Relaxed structures from a DFT study of Ti on Ge's site at the perfect screw dislocation in Ge (Fd-3m)

They can include metastable forms and reference structures, such as a clean host or a free molecule. Learned potentials proposed many of the starting structures, and made any amorphous part.

The defect in the dipole's cell (Ge575Ti), relaxed in r2SCAN:
576
Lattice="21.2816 -19.7002 2.0054 20.7081 19.7002 -2.014 0 0 16.0607" pbc="T T T"
Ge 30.175 10.255 -1.009
Ge 27.845 9.469 -0.778
Ge 13.867 6.905 -0.661
Ge 13.87 9.364 -0.728
Ge 25.529 6.188 -0.572
Ge 16.187 10.209 -0.584
Ge 23.178 10.284 -0.571
Ge 25.487 13.588 -0.61
Ge 18.558 6.139 -0.49
Ge 20.873 6.983 -0.483
Ge 20.859 9.443 -0.525
Ge 16.181 12.671 -0.547
Ge 23.166 12.746 -0.515
Ge 18.496 13.51 -0.471
Ge 18.594 3.682 -0.344
Ge 18.466 15.969 -0.33
Ge 20.773 16.823 -0.309
Ge 14.196 -0.472 0.05
Ge 33.561 0.335 -0.004
Ge 16.456 0.38 -0.033
Ge 40.782 0.406 0.01
Ge 20.696 19.279 -0.05
Ge 28.342 -0.254 0.081
Ge 5.83 0.47 0.087
Ge 25.811 -3.616 0.418
Ge 14.119 -2.936 0.373
Ge 5.711 2.919 0.375
Ge 36.051 3.634 0.42
Ti 30.802 0.724 0.484
Ge 33.706 2.804 0.542
Ge 28.143 -2.74 0.585
Ge 8.046 3.668 0.63
Ge 11.828 -6.293 0.746
Ge 11.839 -3.873 0.668
Ge 8.045 6.148 0.732
Ge 30.458 -6.963 0.874
Ge 31.356 6.961 0.862
Ge 31.357 9.425 0.944
Ge 10.359 9.42 1.008
Ge 9.474 -6.984 1.081
Ge 10.361 6.952 1.089
Ge 32.763 -6.123 1.211
Ge 29.023 3.726 1.2
Ge 29.026 6.185 1.168
Ge 12.692 10.206 1.226
Ge 32.745 -3.623 1.314
Ge 26.679 10.286 1.275
Ge 26.675 12.756 1.344
Ge 7.062 -2.776 1.439
Ge 12.756 2.798 1.404
Ge 15.054 6.105 1.394
Ge 24.364 7.007 1.448
Ge 17.362 9.403 1.439
Ge 24.352 9.468 1.418
Ge 15.003 13.496 1.444
Ge 15.075 3.644 1.548
Ge 22.047 6.168 1.532
Ge 17.374 6.944 1.489
Ge 19.68 10.244 1.482
Ge 19.666 12.703 1.529
Ge 21.98 13.546 1.517
Ge 4.747 -3.643 1.563
Ge 35.088 -2.903 1.589
Ge 26.72 2.885 1.566
Ge 10.756 -0.566 1.676
Ge 19.77 2.859 1.699
Ge 22.077 3.708 1.67
Ge 21.944 16.004 1.665
Ge 34.936 -0.45 1.92
Ge 26.76 0.419 1.872
Ge 17.554 -0.451 2.035
Ge 24.463 -0.397 1.971
Ge 2.275 0.437 1.991
Ge 12.975 0.37 1.965
Ge 19.858 0.405 1.979
Ge 37.274 0.388 2.007
Ge 6.969 -0.342 2.117
Ge 20.027 -16.839 2.28
Ge 22.336 -15.985 2.299
Ge 22.252 -3.695 2.302
Ge 17.602 -2.908 2.277
Ge 24.56 -2.842 2.347
Ge 22.316 -13.526 2.434
Ge 19.962 -6.997 2.438
Ge 22.277 -6.152 2.449
Ge 15.293 -3.753 2.382
Ge 37.246 2.834 2.368
Ge 4.538 3.738 2.388
Ge 17.65 -12.762 2.48
Ge 24.633 -12.685 2.51
Ge 17.648 -10.299 2.528
Ge 24.635 -10.223 2.544
Ge 19.967 -9.458 2.484
Ge 15.303 -6.21 2.522
Ge 15.325 -13.597 2.573
Ge 26.963 -6.919 2.623
Ge 10.625 -2.892 2.615
Ge 12.984 -9.498 2.733
Ge 26.952 -9.379 2.686
Ge 12.989 -7.046 2.74
Ge 29.328 -3.652 2.705
Ge 32.509 3.642 2.678
Ge 29.299 -6.124 2.825
Ge 9.2 3.005 2.765
Ge 32.532 6.112 2.805
Ge 30.069 0.443 3.027
Ge 9.1 0.595 3.05
Ge 30.176 10.26 3.008
Ge 33.971 -7.034 3.218
Ge 8.299 -6.129 3.161
Ge 30.177 2.898 3.185
Ge 11.55 6.112 3.168
Ge 27.862 6.976 3.238
Ge 27.852 9.449 3.245
Ge 8.313 -3.654 3.283
Ge 11.554 3.641 3.314
Ge 13.864 9.398 3.286
Ge 31.624 -2.867 3.389
Ge 25.534 6.185 3.446
Ge 13.874 6.932 3.356
Ge 16.188 10.218 3.429
Ge 23.173 10.277 3.441
Ge 25.481 13.576 3.392
Ge 18.55 6.132 3.522
Ge 20.867 6.976 3.528
Ge 20.854 9.436 3.487
Ge 16.176 12.679 3.462
Ge 23.161 12.738 3.496
Ge 18.492 13.518 3.545
Ge 36.266 -3.742 3.591
Ge 3.54 -2.838 3.632
Ge 16.269 2.819 3.616
Ge 25.556 3.726 3.57
Ge 38.577 -2.907 3.699
Ge 23.249 2.889 3.697
Ge 18.582 3.672 3.665
Ge 18.464 15.978 3.687
Ge 20.769 16.827 3.71
Ge 27.937 -0.367 3.939
Ge 38.514 -0.45 3.954
Ge 3.37 -0.394 3.987
Ge 21.037 -0.42 4.007
Ge 16.319 0.372 3.987
Ge 23.331 0.434 3.964
Ge 40.819 0.404 3.998
Ge 20.684 19.28 3.995
Ge 13.998 -0.489 4.098
Ge 33.942 0.37 4.072
Ge 5.63 0.457 4.067
Ge 23.513 -16.809 4.278
Ge 18.854 -16.023 4.323
Ge 18.773 -3.729 4.301
Ge 21.08 -2.875 4.275
Ge 18.794 -6.187 4.439
Ge 25.744 -3.651 4.426
Ge 14.116 -2.937 4.387
Ge 31.74 -0.568 4.442
Ge 5.708 2.92 4.391
Ge 36.057 3.651 4.438
Ge 18.83 -13.563 4.464
Ge 25.804 -13.505 4.52
Ge 21.147 -12.72 4.453
Ge 21.14 -10.259 4.494
Ge 23.459 -9.419 4.536
Ge 16.478 -7.027 4.517
Ge 23.453 -6.958 4.484
Ge 14.156 -12.787 4.63
Ge 16.478 -9.487 4.552
Ge 25.772 -6.116 4.583
Ge 11.781 -3.687 4.643
Ge 28.06 -2.801 4.555
Ge 33.739 2.803 4.577
Ge 28.126 -12.691 4.695
Ge 14.161 -10.33 4.692
Ge 28.129 -10.233 4.709
Ge 11.781 -6.167 4.746
Ge 7.988 3.855 4.686
Ge 7.999 6.275 4.763
Ge 30.469 -6.995 4.895
Ge 31.351 6.953 4.879
Ge 30.459 -9.455 4.966
Ge 10.365 9.419 5.026
Ge 31.355 9.419 4.957
Ge 9.466 -6.972 5.105
Ge 10.356 6.96 5.099
Ge 32.824 -6.307 5.228
Ge 29.038 6.138 5.217
Ge 32.839 -3.889 5.305
Ge 29.039 3.659 5.306
Ge 12.698 10.192 5.276
Ge 26.666 10.299 5.277
Ge 7.069 -2.816 5.421
Ge 15.052 6.092 5.407
Ge 24.347 9.466 5.43
Ge 26.66 12.759 5.355
Ge 12.767 2.76 5.452
Ge 22.041 6.168 5.543
Ge 17.372 6.938 5.506
Ge 24.357 7.005 5.459
Ge 17.361 9.403 5.454
Ge 19.681 10.243 5.496
Ge 19.667 12.705 5.543
Ge 15.015 13.48 5.474
Ge 21.984 13.55 5.531
Ge 4.75 -3.663 5.565
Ge 35.108 -2.939 5.615
Ge 26.709 2.91 5.597
Ge 15.085 3.624 5.568
Ge 9.067 0.547 5.693
Ge 19.761 2.859 5.708
Ge 22.068 3.71 5.679
Ge 21.949 16.011 5.68
Ge 26.793 0.461 5.926
Ge 17.553 -0.454 5.996
Ge 35.181 -0.477 5.967
Ge 6.847 -0.389 5.984
Ge 24.49 -0.394 6.013
Ge 19.841 0.403 5.96
Ge 37.435 0.378 6.032
Ge 12.861 0.326 6.128
Ge 2.277 0.435 6.059
Ge 20.038 -16.842 6.289
Ge 22.346 -15.995 6.31
Ge 22.247 -3.691 6.323
Ge 17.594 -2.909 6.282
Ge 22.323 -13.535 6.447
Ge 15.288 -3.757 6.4
Ge 24.557 -2.842 6.374
Ge 37.271 2.823 6.367
Ge 4.535 3.737 6.401
Ge 17.656 -12.752 6.497
Ge 24.639 -12.695 6.526
Ge 17.65 -10.293 6.545
Ge 19.968 -9.453 6.502
Ge 19.96 -6.994 6.458
Ge 15.303 -6.215 6.529
Ge 22.276 -6.151 6.467
Ge 15.337 -13.59 6.599
Ge 24.63 -10.237 6.559
Ge 26.948 -6.96 6.629
Ge 9.199 2.871 6.632
Ge 12.977 -9.493 6.718
Ge 26.956 -9.425 6.694
Ge 12.98 -7.033 6.703
Ge 29.266 -3.683 6.682
Ge 32.504 3.638 6.703
Ge 29.273 -6.151 6.825
Ge 10.628 -3.02 6.777
Ge 32.523 6.114 6.823
Ge 31.741 -0.649 7.024
Ge 30.172 10.257 7.02
Ge 10.729 -0.611 7.062
Ge 8.278 -6.128 7.183
Ge 31.621 -3.062 7.233
Ge 11.529 6.104 7.178
Ge 27.836 7.028 7.226
Ge 27.839 9.479 7.243
Ge 33.986 -7.059 7.29
Ge 8.275 -3.657 7.329
Ge 30.189 2.871 7.334
Ge 11.512 3.631 7.298
Ge 13.873 9.355 7.306
Ge 13.869 6.898 7.372
Ge 25.487 13.587 7.414
Ge 18.56 6.138 7.539
Ge 25.525 6.195 7.46
Ge 20.876 6.981 7.547
Ge 20.859 9.442 7.504
Ge 16.188 10.206 7.45
Ge 23.178 10.283 7.457
Ge 16.182 12.668 7.489
Ge 23.165 12.745 7.513
Ge 36.282 -3.762 7.611
Ge 3.556 -2.841 7.64
Ge 16.289 2.827 7.644
Ge 25.538 3.738 7.598
Ge 18.496 13.51 7.565
Ge 38.582 -2.911 7.728
Ge 23.232 2.892 7.71
Ge 18.597 3.68 7.687
Ge 18.464 15.969 7.709
Ge 20.769 16.823 7.729
Ge 33.855 0.317 7.929
Ge 38.531 -0.459 8.022
Ge 3.498 -0.394 8.018
Ge 20.979 -0.421 8.016
Ge 27.83 -0.401 8.034
Ge 16.466 0.381 7.998
Ge 23.273 0.436 7.965
Ge 40.808 0.405 8.045
Ge 20.682 19.277 8.004
Ge 14.202 -0.471 8.08
Ge 5.822 0.469 8.121
Ge 23.509 -16.807 8.305
Ge 18.867 -16.019 8.333
Ge 18.76 -3.724 8.315
Ge 21.065 -2.875 8.291
Ge 30.04 0.553 8.279
Ge 25.743 -3.671 8.441
Ge 14.122 -2.935 8.404
Ge 5.707 2.918 8.407
Ge 36.071 3.629 8.433
Ge 18.838 -13.562 8.475
Ge 25.806 -13.506 8.546
Ge 21.152 -12.72 8.463
Ge 21.142 -10.262 8.507
Ge 23.458 -9.423 8.55
Ge 16.468 -7.027 8.534
Ge 23.449 -6.964 8.499
Ge 18.783 -6.184 8.454
Ge 33.758 2.762 8.55
Ge 14.146 -12.77 8.645
Ge 16.473 -9.486 8.569
Ge 25.768 -6.132 8.592
Ge 28.059 -2.83 8.582
Ge 14.146 -10.302 8.705
Ge 11.84 -3.872 8.698
Ge 8.042 3.665 8.662
Ge 28.12 -12.672 8.762
Ge 28.123 -10.22 8.756
Ge 11.828 -6.291 8.776
Ge 8.042 6.144 8.764
Ge 30.461 -6.989 8.902
Ge 31.351 6.978 8.896
Ge 30.461 -9.453 8.982
Ge 10.357 9.411 9.042
Ge 31.36 9.439 8.974
Ge 9.473 -6.983 9.11
Ge 10.359 6.944 9.122
Ge 32.787 -6.218 9.247
Ge 28.999 6.281 9.219
Ge 32.799 -3.758 9.323
Ge 28.987 3.86 9.28
Ge 12.695 10.181 9.27
Ge 26.677 10.297 9.3
Ge 12.757 2.798 9.436
Ge 15.055 6.105 9.429
Ge 24.352 9.472 9.449
Ge 26.673 12.763 9.37
Ge 7.061 -2.775 9.467
Ge 17.376 6.942 9.521
Ge 24.362 7.011 9.481
Ge 17.364 9.401 9.473
Ge 19.681 10.243 9.514
Ge 15.003 13.484 9.487
Ge 21.981 13.545 9.549
Ge 4.745 -3.644 9.591
Ge 35.106 -2.945 9.622
Ge 26.712 2.919 9.606
Ge 15.077 3.644 9.581
Ge 22.047 6.168 9.565
Ge 19.667 12.702 9.563
Ge 10.758 -0.565 9.704
Ge 19.772 2.859 9.734
Ge 22.08 3.708 9.708
Ge 21.943 16.003 9.699
Ge 35.003 -0.494 9.939
Ge 24.378 -0.396 10.03
Ge 2.265 0.435 10.036
Ge 12.978 0.371 9.995
Ge 19.862 0.406 10.028
Ge 37.308 0.374 10.036
Ge 26.634 0.456 9.956
Ge 17.557 -0.449 10.075
Ge 6.967 -0.342 10.147
Ge 20.035 -16.84 10.309
Ge 22.34 -15.986 10.331
Ge 22.239 -3.698 10.335
Ge 17.605 -2.907 10.312
Ge 15.295 -3.75 10.415
Ge 24.543 -2.843 10.38
Ge 37.255 2.826 10.388
Ge 4.535 3.737 10.422
Ge 22.317 -13.528 10.465
Ge 17.656 -12.761 10.507
Ge 24.632 -12.689 10.541
Ge 19.966 -9.459 10.514
Ge 19.957 -6.999 10.47
Ge 22.271 -6.155 10.48
Ge 15.336 -13.602 10.598
Ge 17.649 -10.3 10.558
Ge 24.629 -10.229 10.575
Ge 26.947 -6.933 10.649
Ge 15.306 -6.207 10.553
Ge 10.627 -2.889 10.644
Ge 26.946 -9.39 10.716
Ge 29.287 -3.676 10.711
Ge 32.555 3.656 10.67
Ge 12.987 -9.49 10.763
Ge 12.992 -7.039 10.77
Ge 29.283 -6.145 10.84
Ge 9.199 3.005 10.795
Ge 32.549 6.125 10.823
Ge 30.066 0.609 10.866
Ge 30.177 10.277 11.037
Ge 9.1 0.595 11.078
Ge 8.299 -6.124 11.188
Ge 30.208 3.014 11.191
Ge 11.55 6.111 11.201
Ge 33.979 -7.068 11.268
Ge 8.315 -3.651 11.312
Ge 31.619 -2.982 11.31
Ge 11.553 3.64 11.345
Ge 27.844 7.038 11.284
Ge 13.864 9.396 11.332
Ge 27.845 9.493 11.285
Ge 13.874 6.93 11.395
Ge 25.484 13.575 11.424
Ge 25.532 6.199 11.485
Ge 20.856 9.436 11.519
Ge 16.189 10.214 11.465
Ge 23.174 10.278 11.473
Ge 16.177 12.674 11.502
Ge 23.164 12.737 11.527
Ge 36.261 -3.754 11.638
Ge 16.27 2.819 11.649
Ge 25.561 3.739 11.618
Ge 18.551 6.131 11.554
Ge 20.867 6.976 11.561
Ge 18.492 13.517 11.579
Ge 38.567 -2.909 11.742
Ge 3.541 -2.841 11.664
Ge 23.255 2.892 11.739
Ge 18.583 3.672 11.7
Ge 18.459 15.977 11.724
Ge 20.766 16.826 11.744
Ge 27.981 -0.318 11.911
Ge 38.46 -0.456 12.029
Ge 3.371 -0.397 12.023
Ge 16.319 0.374 12.023
Ge 20.677 19.279 12.033
Ge 31.747 -0.639 12.072
Ge 13.998 -0.487 12.131
Ge 21.046 -0.413 12.069
Ge 23.344 0.442 12.053
Ge 33.949 0.375 12.057
Ge 40.781 0.398 12.058
Ge 5.631 0.457 12.1
Ge 23.509 -16.811 12.314
Ge 18.779 -3.724 12.337
Ge 21.088 -2.87 12.317
Ge 18.859 -16.025 12.352
Ge 14.118 -2.934 12.419
Ge 5.708 2.92 12.423
Ge 18.833 -13.564 12.492
Ge 21.149 -12.719 12.483
Ge 21.142 -10.257 12.525
Ge 16.483 -7.021 12.548
Ge 23.456 -6.951 12.514
Ge 18.799 -6.182 12.472
Ge 25.75 -3.635 12.451
Ge 36.066 3.65 12.457
Ge 25.801 -13.506 12.553
Ge 16.484 -9.481 12.582
Ge 23.461 -9.415 12.567
Ge 25.775 -6.105 12.609
Ge 28.064 -2.768 12.563
Ge 33.746 2.815 12.585
Ge 14.169 -12.776 12.651
Ge 28.124 -12.693 12.727
Ge 14.169 -10.321 12.72
Ge 28.124 -10.235 12.741
Ge 11.783 -3.682 12.674
Ge 7.989 3.857 12.717
Ge 11.784 -6.16 12.777
Ge 7.999 6.277 12.795
Ge 30.454 -6.996 12.92
Ge 31.368 6.979 12.897
Ge 30.453 -9.456 12.995
Ge 31.362 9.439 12.981
Ge 9.468 -6.959 13.135
Ge 10.355 6.966 13.13
Ge 10.362 9.427 13.058
Ge 29.048 6.198 13.236
Ge 32.804 -6.308 13.254
Ge 32.805 -3.886 13.311
Ge 29.043 3.739 13.285
Ge 12.689 10.216 13.312
Ge 26.664 10.308 13.324
Ge 15.052 6.09 13.441
Ge 26.66 12.766 13.395
Ge 7.072 -2.816 13.451
Ge 12.767 2.76 13.482
Ge 17.372 6.937 13.538
Ge 24.355 7.011 13.497
Ge 17.363 9.4 13.487
Ge 24.347 9.47 13.465
Ge 19.682 10.242 13.527
Ge 15.006 13.489 13.504
Ge 4.753 -3.664 13.596
Ge 35.066 -2.942 13.65
Ge 26.743 2.905 13.627
Ge 15.084 3.623 13.6
Ge 22.04 6.171 13.578
Ge 19.671 12.704 13.573
Ge 21.988 13.549 13.561
Ge 9.069 0.548 13.721
Ge 19.764 2.86 13.742
Ge 22.07 3.713 13.716
Ge 21.954 16.01 13.708
Ge 17.552 -0.453 14.034
Ge 6.852 -0.389 14.013
Ge 19.838 0.406 14.006
Ge 26.995 0.474 14.037
Ge 34.989 -0.485 14.068
Ge 24.623 -0.36 14.07
Ge 2.274 0.435 14.093
Ge 37.299 0.362 14.107
Ge 12.857 0.326 14.16
Ge 20.026 -16.846 14.328
Ge 22.337 -15.998 14.345
Ge 17.597 -2.906 14.315
Ge 15.291 -3.754 14.432
Ge 22.278 -3.673 14.358
Ge 24.596 -2.812 14.416
Ge 37.239 2.819 14.411
Ge 4.535 3.739 14.433
Ge 22.319 -13.537 14.48
Ge 17.66 -12.75 14.524
Ge 19.975 -9.446 14.533
Ge 19.972 -6.984 14.49
Ge 22.291 -6.135 14.5
Ge 31.307 -0.62 14.549
Ge 15.341 -13.587 14.621
Ge 24.636 -12.694 14.558
Ge 17.655 -10.288 14.575
Ge 24.629 -10.235 14.59
Ge 15.307 -6.21 14.559
Ge 12.985 -9.483 14.745
Ge 26.954 -9.421 14.725
Ge 12.984 -7.025 14.733
Ge 26.943 -6.955 14.658
Ge 29.232 -3.676 14.707
Ge 9.201 2.872 14.662
Ge 32.526 3.683 14.697
Ge 10.628 -3.019 14.809
Ge 32.543 6.148 14.84
Ge 29.264 -6.146 14.852
Ge 10.727 -0.61 15.094
Ge 8.279 -6.125 15.216
Ge 31.571 -2.988 15.2
Ge 30.221 2.787 15.18
Ge 11.529 6.107 15.207
Ge 33.966 -7.023 15.331
Ge 11.513 3.633 15.328
Ge 27.846 7.014 15.27
Ge 8.276 -3.656 15.361
Ge 36.259 -3.752 15.645
Ge 25.554 3.731 15.625
Ge 3.561 -2.842 15.669
Ge 16.288 2.826 15.673
Ge 23.244 2.892 15.738
Ge 38.565 -2.907 15.759
Ge 3.509 -0.394 16.042
Ge 21.012 -0.416 16.042
Ge 23.321 0.436 15.989
Ge 38.49 -0.454 16.055
Ge 23.508 -16.807 16.337
Ge 18.77 -3.719 16.345
Ge 21.078 -2.87 16.321
Ge 18.846 -16.027 16.369
Ge 18.831 -13.565 16.507
Ge 21.148 -12.718 16.495
Ge 21.148 -10.255 16.538
Ge 23.473 -6.941 16.531
Ge 18.79 -6.178 16.484
Ge 25.807 -13.502 16.577
Ge 16.481 -9.478 16.598
Ge 23.468 -9.407 16.581
Ge 16.474 -7.02 16.564
Ge 25.8 -6.093 16.626
Ge 14.163 -12.754 16.668
Ge 14.155 -10.289 16.732
Ge 28.122 -12.665 16.793
Ge 28.126 -10.211 16.787
Ge 30.463 -9.434 17.012
